| Formula | Symmetry | Case | Method | E_ads^RPA(CO) [eV] |
|---|---|---|---|---|
| orthorhombic Al3Pt4Ca2 | No. 64 | (010) face, sites: 2 | RPA, on RPBE's structures | -1.02 |